gaseous WCp2H⁺, triplet, cation of: bis(cyclopentadienyl)hydridotungsten | ωB97X-D3(BJ) | shortest W–C bond length (central atom to ligand): 2.306 Å | longest center-to-ligand W–C distance: 2.323 Å | center-to-ligand W-H separation: 1.698 Å | angle subtended at W by the centres of the cyclopentadienyl rings: 155 ° | Cnt–W–H angle (Cnt = cyclopentadienyl centroid): 102 °
gaseous WCp2H⁻, singlet, anion of: bis(cyclopentadienyl)hydridotungsten | ωB97X-D3(BJ) | shortest W–C bond length (central atom to ligand): 2.224 Å | longest center-to-ligand W–C distance: 2.299 Å | center-to-ligand W-H separation: 1.750 Å | angle subtended at W by the centres of the cyclopentadienyl rings: 153 ° | Cnt–W–H angle (Cnt = cyclopentadienyl centroid): 104 °
gaseous W(CO)5(PF3) | PBE0-D3(BJ) | shortest W–C bond distance between the central atom and a ligand: 2.033 Å | largest W-C separation between central W and a ligand C: 2.043 Å | interatomic distance between the central tungsten atom and the phosphorus atom of the ligand: 2.370 Å | IAO net atomic charge on the central tungsten atom: 0.04 e | Q_Bader of the central W: 1.41 e
gaseous W(CO)4(SMe2)⁻, doublet, anion of: tetracarbonyl(dimethyl sulfide)tungsten | ωB97X-D3(BJ) | shortest W–C bond length (central atom to ligand): 1.932 Å | longest center-to-ligand W–C distance: 2.027 Å | W–S distance: 2.507 Å | smallest C–W–C bond angle: 90 ° | widest C–W–C angle: 162 ° | smallest C–W–S valence angle: 89 °
gaseous W(CO)5(SMe2) | PBE0-D3(BJ) | shortest W–C bond distance between the central atom and a ligand: 1.984 Å | largest W-C separation between central W and a ligand C: 2.035 Å | interatomic distance between the central tungsten atom and the sulfur atom of the ligand: 2.540 Å | IAO net atomic charge on the central tungsten atom: 0.15 e | Q_Bader of the central W: 1.48 e
gaseous W(CO)4(NCMe), name: (acetonitrile)tetracarbonyltungsten | ωB97X-D3(BJ) | shortest W–C bond length (central atom to ligand): 1.931 Å | longest center-to-ligand W–C distance: 2.048 Å | W–N distance: 2.187 Å | smallest C–W–C bond angle: 87 ° | widest C–W–C angle: 173 ° | smallest C–W–N valence angle: 93 °
gaseous WCp2H2⁺, doublet, cation of: bis(cyclopentadienyl)dihydridotungsten | ωB97X-D3(BJ) | shortest W–C bond length (central atom to ligand): 2.306 Å | longest center-to-ligand W–C distance: 2.319 Å | center-to-ligand W-H separation: 1.687 Å | angle subtended at W by the centres of the cyclopentadienyl rings: 150 ° | Cnt–W–H angle (Cnt = cyclopentadienyl centroid): 102 ° | angle H-W-H: 70 °
gaseous WMe6⁺, doublet, rearranged, cation of: hexamethyltungsten | ωB97X-D3(BJ) | closest W-C distance: 2.044 Å
gaseous WCp(NO)⁺, doublet, cation of: (cyclopentadienyl)(nitrosyl)tungsten | ωB97X-D3(BJ) | shortest W–C bond length (central atom to ligand): 2.229 Å | longest center-to-ligand W–C distance: 2.349 Å | W–N distance: 1.819 Å | Cnt–W–N angle (Cnt = cyclopentadienyl centroid): 123 °
gaseous W(CO)5(N2), name: pentacarbonyl(dinitrogen)tungsten | ωB97X-D3(BJ) | shortest W–C bond length (central atom to ligand): 2.008 Å | longest center-to-ligand W–C distance: 2.064 Å | center-to-ligand W-N separation: 2.165 Å | smallest C–W–C bond angle: 89 ° | widest C–W–C angle: 179 ° | smallest C–W–N valence angle: 91 °
gaseous WCp⁻, triplet, anion of: (cyclopentadienyl)tungsten | ωB97X-D3(BJ) (remark: a ground state's spin is unsure) | shortest W–C bond length (central atom to ligand): 2.162 Å | longest center-to-ligand W–C distance: 2.347 Å
gaseous W(CO)5(PEt3) | PBE0-D3(BJ) | shortest W–C bond distance between the central atom and a ligand: 2.006 Å | largest W-C separation between central W and a ligand C: 2.033 Å | interatomic distance between the central tungsten atom and the phosphorus atom of the ligand: 2.506 Å | IAO net atomic charge on the central tungsten atom: 0.13 e | Q_Bader of the central W: 1.44 e